Calculated properties

Within DFT (PBE), InGaS3 [P1] is found to have a cell length a of 3.808 Å, a unit-cell parameter b of 7.378 Å and a cell length c of 8.269 Å. SnHf3O8 [P-43m, cubic] was studied in DFT (PBE), where its cell length a equals 5.126 Å. Ge on the Si site (Ge_{Si}) (next to 6 Co and 3 Pd) in PdCoSi [P-62m, hexagonal] (1/9 substitution) was studied in DFT (PBEsol), where its cell length a equals 5.957 Å, its cell length c equals 3.611 Å, its mean distance between the dopant and its 9 nearest neighbours equals 2.403 Å and its relative variation of the volume per atom equals 0.811 %. A 2D form of NbTaS4 was studied in r2SCAN meta-GGA, where its cell length a equals 3.345 Å, its average nearest-neighbour interatomic distance equals 2.466 Å, its thickness excluding van der Waals radii equals 3.145 Å, its mean interatomic distance between tantalum and its 6 nearest neighbouring atoms equals 2.472 Å and its mean interatomic distance between niobium and its 6 nearest neighbouring atoms equals 2.482 Å. Fe substituting for Co in CoNiAl2 [P4/mmm] (12.5% Fe) was studied in DFT (PBE), where its cell length a equals 4.048 Å, its cell length c equals 2.907 Å, its mean distance between the dopant and its 8 nearest neighbours equals 2.486 Å and its relative variation of the volume per atom equals -0.009 %. Within DFT (PBEsol), LiGdSe2 [R-3m] is found to have a cell length a of 4.055 Å, a cell length c of 19.10 Å, a crystallographic density D_x of 5.899 g/cm3, an average nearest-neighbour interatomic distance of 2.819 Å and a shortest interatomic distance of 2.807 Å. TiO2 [P6222] was studied in DFT (PBEsol), where its cell length a equals 5.706 Å and its cell length c equals 6.267 Å. Within r2SCAN meta-GGA, AlGa2InP4 [Cm, monoclinic] is found to have a cell length a of 14.62 Å, a unit-cell parameter b of 3.925 Å, a cell length c of 6.797 Å, a crystallographic density D_x of 3.893 g/cm3, an average nearest-neighbour interatomic distance of 2.383 Å and a ∠(a, c) of the conventional cell of 117.6 degrees. Within DFT (PBEsol), Li substituting for Zn in InGaZnO4 [R3m] (1 in 4) is found to have a cell length a of 3.306 Å, a cell length c of 25.71 Å, a mean distance between the dopant and its 4 nearest neighbours of 2.015 Å and a relative variation of the volume per atom of -0.554 %. Within r2SCAN meta-GGA, NbTaP4 [Cm, monoclinic] is found to have a cell length a of 8.859 Å, a unit-cell parameter b of 3.295 Å and a cell length c of 7.538 Å. S on the C site (S_{C}) in MoTiC [P3m1, trigonal] (1/9 substitution) was studied in DFT (PBE), where its cell length a equals 3.058 Å, its cell length c equals 4.825 Å, its mean distance between the dopant and its 6 nearest neighbours equals 2.280 Å and its relative variation of the volume per atom equals 2.947 %. Within DFT (PBEsol), a 2D form of NbMoS4 is found to have a cell length a of 3.233 Å, a unit-cell parameter b of 5.601 Å, an average nearest-neighbour interatomic distance of 2.410 Å, a thickness excluding van der Waals radii of 3.117 Å and a mean interatomic distance between niobium and its 6 nearest neighbouring atoms of 2.441 Å.